Calculated properties

Calculations on substitutional As on the N site in β-silicon nitride (P63/m, No. 176) (charge +1, spin 1/2, on the N site with 3 Si at a mean 1.73 Å, about C3h symmetry, nucleus: Si with 4 N at 1.73 to 1.77 Å, 3.38 Å from the atom with the most spin, mean of 6 alike) with DFT-HSE06 (remark: this charge is never the stable one) yield a net spin on the atom (in its Voronoi cell) of 0.001 electrons and a net p spin on the atom (in its PAW sphere) of -0.001 electrons. Calculations on a Zn atom (bonded to 5 O at 2.01 to 2.28 Å) in amorphous In-Zn-O with In:Zn = 1:3 (melt-quench model no. 4, without defects) with r2SCAN with semicore states (remark: such values missed their lab check; a learned potential made the glass; the sign means little, as η is near 1) yield a quadrupole coupling C_Q of ⁶⁷Zn of 15.1 MHz. Calculations on normal O site near the interface of an amorphous Al2O3 film on amorphous InGaZnO4 (0.4 Å into the amorphous Al2O3 from interface 2, total charge +1, reaction: O-H → H on another O, sought towards the channel's middle) with DFT-r2SCAN (remark: one path at one site in one model; not checked against measurements) yield a reverse barrier of 0.89 eV. With r2SCAN on r2SCAN+rVV10 geometries, we obtain for a surface O atom (bonded to 3 Zr, and to Zr of the adsorbate; 0.9 Å below the adsorbate-free surface's top heavy atom) beside the adsorbed product of the step O-Zr(C5H5)(NMe2)2* + H2O → O-Zr(C5H5)(NMe2)(OH)* + HNMe2 (earlier: ZrCp(NMe2)3 binds at O-H and loses NMe2 as HNMe2) on hydroxylated monoclinic ZrO2(-111), with 4.5 bridging OH per nm² (coverage 0.75 per nm²) (remark: the product may have lower forms) a Bader charge of O (ground state) of -1.35 e and a Bader charge of O (with the core hole, counting its charge) of -0.84 e. Calculations on interstitial Co in amorphous Si3N4 (charge state 0, averaged over cells) with DD-PBE0 on r2SCAN geometries (remark: not checked against measurements; a learned potential made the glass; charge or spin leaves the guest in some cells; the guest binds to a flaw of the glass in some cells; an electronic state is unsure; a lower path may be missing) yield a barrier to migrate 10 Å from its lowest site of 2.76 eV. Calculations on the gas-phase dissociative ionization e⁻ + GeMe3(NEtMe) → GeMe2(NEtMe) + CH3⁺ + 2 e⁻ with PBE0-D3(BJ)//ωB97X-D3(BJ) (remark: not checked against measurements) yield a thermochemical threshold energy at 0 K of 13.15 eV. Calculations on B on Ti's site in tetragonal BaTiO3 (P4mm) with DD-RSH-CAM (remark: the perfect host is probably unstable at 0 K; this charge state isn't settled) yield a distance from the B atom to its nearest neighbour, O (charge +3) of 1.41 Å, a displacement of the B atom from the lattice site (charge +3) of 1.09 Å, a distance from the B atom to its nearest neighbour, O (charge +2) of 1.42 Å, a displacement of the B atom from the lattice site (charge +2) of 0.88 Å, a distance from the B atom to its nearest neighbour, O (charge -1) of 1.37 Å and a displacement of the B atom from the lattice site (charge -1) of 0.99 Å. Calculations on the reaction Mo(PhEt)2* → Mo(PhEt)* + PhEt* on Mo(110) precovered with 9.1 H per nm² (1.75 nm² cell, PhEt: ethylbenzene) with optB88-vdW//rev-vdW-DF2 (remark: the same calculation in rev-vdW-DF2 missed its lab check on clean surfaces' barriers; the path may rise further; only an estimate, as no saddle converged) yield an activation barrier from the adsorbed reactant of 1.25 eV. With HSE06 on r2SCAN geometries, we obtain for a Zn atom (bonded to 4 O at 1.91 to 2.02 Å) in a-InGaZnO4 (cooling rate 3 K/ps) (melt-quench model no. 4, without defects) (remark: such values missed their lab check; a learned potential made the glass) a quadrupole coupling C_Q of ⁶⁷Zn of -18.7 MHz. Calculations on CrB-type calcium monosilicide (Cmcm, No. 63) ((001)-oriented single crystal, current direction [100], completely diffuse boundary scattering at the surfaces) with r2SCAN + a Boltzmann size-effect model (remark: not checked against measurements; its bulk resistivity comes from a calculation that missed its lab check) yield a thin-film resistivity at 295 K (5 nm thick) of 74.5 μΩ cm, a thin-film resistivity at 295 K (10 nm thick) of 57.5 μΩ cm and a thin-film resistivity at 295 K (20 nm thick) of 48.3 μΩ cm. With r2SCAN-D4//ωB97X-D3(BJ), we obtain for gaseous InH(OMe) (name: hydrido(methoxo)indium) (remark: not checked against measurements) a vertical ionization energy of 7.94 eV, an adiabatic ionization energy of 7.09 eV, a vertical electron affinity of 1.25 eV, an adiabatic electron affinity of 1.73 eV and an anion vertical detachment energy of 2.01 eV. Calculations on the aqueous SiH(SiH3)2-H + H2F3⁻ reaction (Si-H cleavage, Si cluster model) (with 3 extra explicit water molecules and 1 M etchant, via an associative route) with ωB97M-V/SMD//B3LYP-D4 (remark: this method missed its lab check) yield an electronic energy of the reactant complex relative to the separated reactants of -20.2 kJ/mol, an electronic energy of the first transition state relative to the separated reactants (Si-F forms and 2 H transfers) of 15.3 kJ/mol, an electronic energy of the intermediate relative to the separated reactants (adduct) of 5.2 kJ/mol, an electronic energy of the second transition state relative to the separated reactants (Si-H breaks and 2 H transfers) of 32.0 kJ/mol and an electronic energy of the product complex relative to the separated reactants of -80.2 kJ/mol. With r2SCAN+rVV10, we obtain for P42/nmc-phase Hf0.5Zr0.5O2 whose cation sites are 3.12% Mg and whose O sites are 1.56% vacant, the vacancies compensating the dopant (-2% biaxial strain relative to the polar phase's (001) plane, lowest-energy orientation for this phase, one Zr16Hf15MgO63 SQS cell) a mean Born effective charge of Mg of 2.29 e, a mean Born effective charge of Hf of 5.26 e, a mean Born effective charge of Zr of 5.38 e and a mean Born effective charge of O of -2.66 e. Calculations on a parallel-oriented MoS2 bilayer during a lateral shift of its top layer from AbA BcB to AbA CaC stacking (-2% equibiaxial strain, bottom-up stacking notation, uppercase anions) with rev-vdW-DF2 (remark: the same calculation in r2SCAN+rVV10 missed its lab check; sensitive to the choice of valence shells) yield a width of a shear domain wall (Frenkel-Kontorova model) of 4.16 nm. With LAK on r2SCAN geometries, we obtain for an O atom (bonded to 2 In and 1 Ga at 1.85 to 2.19 Å) in amorphous indium gallium zinc oxide with an atomic ratio of In:Ga:Zn = 2:1:1 (melt-quench model no. 7, without defects) (remark: such values missed their lab check; a learned potential made the glass) a quadrupole coupling C_Q of ¹⁷O of 4.84 MHz. With CCSD(T)//PBE0-D3(BJ), we obtain for the gas-phase reaction [Li(NH2)]2 → 2 Li(NH2) (remark: not checked against measurements) a dissociation enthalpy at 298 K of 254.2 kJ/mol.